Simulation summary

When Pt4Pd4ZnAg [C2/m] is calculated with LDA, the calculated electronic band gap is 0.0 eV.
We ran LAK on L12 Mn3Ge [Pm-3m] (+2.4% strain applied along the [001] axis) and found that its calculated electronic band gap is 0.0 eV. In experiments on unstrained Mn3Ge (phase not stated), the band gap is 0 eV (a metal, no gap).
We ran HSE06 on AgZn2AlO4 [I-42m] and found that its calculated electronic band gap is 1.9 eV.
When ordered TiSi0.5Ge1.5 [Cm] is calculated with HISS+SOC, the calculated electronic band gap is 0.0 eV.
When ordered Mg0.25Hg0.5Zn0.25Te [P3m1] is calculated with RS-DDH, the calculated electronic band gap is 0.8 eV.
When Sn3Pb3S2Se4 [C2] (+1% biaxial strain in the (010) plane) is calculated with N12, the calculated electronic band gap is 0.0 eV.
We ran GW (G0W0@HSE06) on VAsO5 [P4/nmm] and found that its calculated electronic band gap is 4.3 eV.
When CsK2Br3 [Immm] (at 2 GPa) is calculated with GW (G0W0@HSE06), the calculated electronic band gap is 7.3 eV.
We ran HSE06+D3(BJ) on Pt3S4Te2 [C2/m] (remark: doubtful: it relaxed to a cell whose proportions differ from the given one's by over 8%) and found that its calculated electronic band gap is 0.0 eV.
When ordered In0.75Ga0.25Sb0.5As1.5 [P3m1] (at the lattice parameters of In3GaAl2As6) is calculated with r²SCAN, the calculated electronic band gap is 0.0 eV.
When Nb3SeO8 [C2/m] is calculated with HSE06+D3(BJ), the calculated electronic band gap is 0.0 eV.
We ran r2SCANh on HgPbZn3S3Te2 [Cm] (at the lattice parameters of CdHgZn3S3Te2) and found that its calculated electronic band gap is 1.7 eV.
When AlBN2 [P-4m2] (sheared by +2.25% between the [100] and [001] axes) is calculated with HSE06, the calculated electronic band gap is 4.4 eV.
When Mg2Zn3Se4Te [Imm2] (at 4 GPa) is calculated with HSE06, the calculated electronic band gap is 2.5 eV.
We ran TM on CaMo2O5 [P21/m] (-1.5% biaxial strain in the (100) plane) and found that its calculated electronic band gap is 0.0 eV.
When PtClBr3 [Cc] is calculated with B1WC, the calculated electronic band gap is 2.1 eV.